Computed values

Calculations on an In atom (bonded to 5 O at 2.04 to 2.39 Å) in melt-quenched amorphous InGaZnO4 (quench rate 270 K/ps) (quenched, defect-free, sample ID 2) with DFT-r2SCAN (remark: such values missed their lab check, which had only other elements; a learned potential made the glass) yield a ¹¹⁵In NQCC (C_Q) of 188 MHz and an EFG asymmetry parameter η of 0.41.